DFT results

Within PBE0, Sr2TiSnO6 [Fm-3m] is found to have a calculated smallest valence-to-conduction band gap at the same k-point of 5.579 eV.
Na2SiO3 [Cmc21, No. 36] was studied in DFT-PBE, where its calculated smallest valence-to-conduction band gap at the same k-point equals 4.154 eV.
Within DFT-PBE, AlGa2P3 [P3m1, No. 156] (with the lattice vectors of Ga2AlAs3) is found to have a calculated smallest valence-to-conduction band gap at the same k-point of 0.888 eV.
Within RPBE+D3, ordered In0.125Ga0.875Se [P3m1, No. 156] (+2.4% shear, axes [1-100] and [0001]) is found to have a calculated smallest valence-to-conduction band gap at the same k-point of 0.927 eV.